Ba3Ta2S7 (I4/mmm)
functional: r2SCAN+rVV10
computed E_gap with SO coupling: 0.00 eV